{"compound": "Mg5SSeTe3", "space_group": "R3m", "method": "DFT-LDA", "calculated band-gap energy [eV]": 1.40}
{"compound": "PbSb2S4", "space_group": "R-3m", "method": "HSE06 hybrid DFT", "calculated band-gap energy [eV]": 0.98, "observed": "PbSb2S4 (zinkenite, orthorhombic): band gap 1.13 eV (300 K, photoconductivity spectra)"}
{"compound": "ScInAl2N4", "space_group": "P2/m", "system": "+2% biaxial strain in the (001) plane", "method": "M06", "calculated band-gap energy [eV]": 3.70}
{"compound": "AlGa2N2As", "space_group": "P3m1", "method": "HSE06 hybrid DFT", "calculated band-gap energy [eV]": 0.00}
{"compound": "ZnNi2Ge", "space_group": "Fm-3m", "method": "HSEsol", "calculated band-gap energy [eV]": 0.00}
{"compound": "MgPb4S4Se", "space_group": "R-3m", "method": "PBE0", "calculated band-gap energy [eV]": 1.28}
{"compound": "FeCuC5N6O", "space_group": "I4mm", "system": "+2.4% biaxial strain in the (001) plane, other dimensions held", "method": "DFT (PBEsol)", "calculated band-gap energy [eV]": 0.83}
{"compound": "PbMgSnSe3", "space_group": "Imm2", "method": "AM05", "calculated band-gap energy [eV]": 0.49}